crystal; symmetry; theory; longitudinal sound speed of a polycrystal [km/s]; shear sound speed of a polycrystal [km/s]; Debye temperature from the elastic constants [K]
silver indium aluminum telluride Ag8InAl7Te16; I-4; r2SCAN, from the elastic constants; 3.59; 1.78; 187